Simulation summary

Formula  System  Method  Remark  Result
perovskite SrTiO3 with 6 Ba for Sr in 8 formula units  one quasi-random cell, stress-free, space group Cm, pseudocubic axes a ≤ b ≤ c, single domain at 0 K and fixed strain  r2SCAN+rVV10 with PBEsol's Born charges and ε∞  this method missed its lab check; functionals disagree over twofold along one direction; the cell is polar, so this may be a frozen ferroelectric's response; omits the quantum motion that keeps real SrTiO3 non-polar  directionally averaged static relative permittivity ε_r 69.4; static relative permittivity along the a axis 78.3; ε_b(0) 64.9; zero-frequency relative permittivity for E ∥ c 64.9
Ge-substituted ZrO2 with the tetragonal P42/nmc structure and an Ge cation fraction of 6.25%  epitaxial constraint: polar phase (001), biaxial strain -3%, orientation of lowest energy for this phase, 1 SQS, Zr30Ge2O64  r²SCAN  the same calculation in r2SCAN+rVV10 missed its lab check; the tetragonal cell is distorted, and is tetragonal only on average  mean static dielectric constant at fixed strain 30.3; static ε_zz at fixed strain (z along both the film normal and the fourfold axis) 18.9; minimum principal static dielectric constant (clamped, constant strain) 18.8; intermediate principal value of the clamped static dielectric tensor 34.0; largest eigenvalue of the static dielectric tensor at fixed strain 38.1
anatase TiO2 with 1 Y for Ti and 1 F for O in 16 formula units  lowest arrangement found, stress-free, space group Pm, the ideal anatase cell's axes a ≤ b, single domain at 0 K and fixed strain  GGA-PBEsol  the same calculation in r2SCAN+rVV10 missed its lab check; the cell is polar, so this may be a frozen ferroelectric's response  directionally averaged static relative permittivity ε_r 50.8; static relative permittivity along the a axis 55.0; ε_b(0) 69.6; zero-frequency relative permittivity for E ∥ c 27.9
periodically repeated stack of (001)-oriented TiO2 and ZrO2 layers on a common anatase lattice  3 and 1 cation planes in turn, stress-free, space group P21, the ideal anatase cell's axes a ≤ b, single domain at 0 K and fixed strain  LDA  the same calculation in r2SCAN+rVV10 missed its lab check; the cell is polar, so this may be a frozen ferroelectric's response  directionally averaged static relative permittivity ε_r 83.5; ε_⊥(ω = 0) normal to the layers 23.2; static relative permittivity along the a axis 114; ε_b(0) 114; zero-frequency relative permittivity for E ∥ c 23.2
tetragonal (P42/nmc) ZrO2 with La on 6.25% of the cation sites, Gd on 6.25% of the cation sites and compensating vacancies on 3.12% of the O sites  stress-free, one quasi-random Zr28La2Gd2O62 cell  r²SCAN  the same calculation in r2SCAN+rVV10 missed its lab check  mean static dielectric constant at fixed strain 45.1; minimum principal static dielectric constant (clamped, constant strain) 24.4; intermediate principal value of the clamped static dielectric tensor 41.3; largest eigenvalue of the static dielectric tensor at fixed strain 69.7
polar orthorhombic (Pca21) Hf0.5Zr0.5O2 with Sr on 3.12% of the cation sites and compensating vacancies on 1.56% of the O sites  (111) film at +1% biaxial strain, one quasi-random Zr16Hf15SrO63 cell  GGA-PBEsol  not checked against measurements  mean static dielectric constant at fixed strain 25.5; low-frequency dielectric constant along the growth direction at constant strain 25.0; mean optical dielectric constant 5.26; κ along the long axis a (static, fixed strain) 22.2; static dielectric tensor component ε_22 at constant strain 27.5; static dielectric tensor component ε_33 at fixed strain, with 3 along the polar axis c 26.8
Be-doped tetragonal (P42/nmc) ZrO2 with Be on 3.12% of cation sites and compensating vacancies on 1.56% of O sites  zero pressure, one Zr31BeO63 SQS  r²SCAN  the same calculation in r2SCAN+rVV10 missed its lab check; the cell is held, and may deform if free  mean static dielectric constant at fixed strain 47.6; minimum principal static dielectric constant (clamped, constant strain) 19.7; intermediate principal value of the clamped static dielectric tensor 58.1; largest eigenvalue of the static dielectric tensor at fixed strain 65.1
tetragonal ZrO2 (P42/nmc) whose cation sites are 6.25% Gd and 3.12% Si and whose O sites are 1.56% vacant for charge compensation  zero pressure, one Zr29Gd2SiO63 SQS  HSE06  the same calculation in r2SCAN+rVV10 missed its lab check  mean static dielectric constant at fixed strain 35.3; minimum principal static dielectric constant (clamped, constant strain) 21.5; intermediate principal value of the clamped static dielectric tensor 41.3; largest eigenvalue of the static dielectric tensor at fixed strain 43.1
P42/nmc tetragonal ZrO2 containing 6.25% indium and 6.25% tantalum on the metal sites  zero pressure, one Zr28In2Ta2O64 SQS  GGA-PBEsol  the same calculation in r2SCAN+rVV10 missed its lab check  mean static dielectric constant at fixed strain 62.6; minimum principal static dielectric constant (clamped, constant strain) 19.4; intermediate principal value of the clamped static dielectric tensor 81.9; largest eigenvalue of the static dielectric tensor at fixed strain 86.4
In- and Nb-codoped o-Hf0.5Zr0.5O2 (Pca2₁), In at 12.5% and Nb at 12.5% of the cation sublattice  zero pressure, one Hf12Zr12In4Nb4O64 SQS  r2SCAN+rVV10  -  mean static dielectric constant at fixed strain 24.5; κ along the long axis a (static, fixed strain) 21.3; static dielectric tensor component ε_22 at constant strain 26.4; static dielectric tensor component ε_33 at fixed strain, with 3 along the polar axis c 25.9
BaTiO3 with the perovskite structure  (001)-oriented film under -3% biaxial strain, space group P4mm, pseudocubic axes with a ≤ b, single domain, 0 K, constant strain  LDA  the same calculation in r2SCAN+rVV10 missed its lab check; the cell is polar, so this may be a frozen ferroelectric's response  directionally averaged static relative permittivity ε_r 52.2; static k value in the film thickness direction 22.1; static relative permittivity along the a axis 67.3; ε_b(0) 67.3; zero-frequency relative permittivity for E ∥ c 22.1
Ga-doped tetragonal (P42/nmc) Hf0.5Zr0.5O2 with Ga on 6.25% of cation sites and compensating vacancies on 1.56% of O sites  epitaxial constraint: polar phase (111), biaxial strain +2%, orientation of lowest energy for this phase, 1 SQS, Hf15Zr15Ga2O63  r2SCAN+rVV10  this method missed its lab check; the tetragonal cell is distorted, and is tetragonal only on average  mean static dielectric constant at fixed strain 39.0; static relative permittivity perpendicular to the film plane, strain held fixed, 4-fold axis inclined about 55° to the normal 36.1; minimum principal static dielectric constant (clamped, constant strain) 18.4; intermediate principal value of the clamped static dielectric tensor 44.3; largest eigenvalue of the static dielectric tensor at fixed strain 54.3
Mn-doped m-HfO2 (P21/c), 3.12 cat% Mn, with 1.56% compensating O vacancies  zero pressure, one Hf31MnO63 SQS  LDA  -  mean static dielectric constant at fixed strain 17.3; minimum principal static dielectric constant (clamped, constant strain) 14.4; intermediate principal value of the clamped static dielectric tensor 18.0; largest eigenvalue of the static dielectric tensor at fixed strain 19.5
ZrO2:Al (Pca2₁, 6.25% cation-site substitution, 1.56% of O sites vacant for charge balance)  (111) growth plane, 0% biaxial strain, disorder represented by a single quasi-random Zr30Al2O63 supercell  r2SCAN+rVV10  not checked against measurements  mean static dielectric constant at fixed strain 29.2; low-frequency dielectric constant along the growth direction at constant strain 30.7; mean optical dielectric constant 4.94; κ along the long axis a (static, fixed strain) 20.9; static dielectric tensor component ε_22 at constant strain 28.2; static dielectric tensor component ε_33 at fixed strain, with 3 along the polar axis c 38.7
HfO2:Y (Pca2₁, 6.25% cation-site substitution, 1.56% of O sites vacant for charge balance)  (111) growth plane, +2% biaxial strain, disorder represented by a single quasi-random Hf30Y2O63 supercell  r²SCAN  not checked against measurements  mean static dielectric constant at fixed strain 25.2; low-frequency dielectric constant along the growth direction at constant strain 23.2; mean optical dielectric constant 4.62; κ along the long axis a (static, fixed strain) 20.5; static dielectric tensor component ε_22 at constant strain 26.7; static dielectric tensor component ε_33 at fixed strain, with 3 along the polar axis c 28.5
anatase TiO2 co-doped with 2 Y and 1 Mo on Ti sites per 8 formula units  lowest-energy configuration in the search, zero-stress geometry, symmetry P1, a ≤ b along the parent anatase axes, single-domain crystal at constant strain, 0 K  r2SCAN+rVV10 with PBEsol's Born charges and ε∞  this method missed its lab check; the anatase cell is partly reconstructed; the cell is polar, so this may be a frozen ferroelectric's response  directionally averaged static relative permittivity ε_r 32.3; static relative permittivity along the a axis 30.4; ε_b(0) 49.2; zero-frequency relative permittivity for E ∥ c 17.3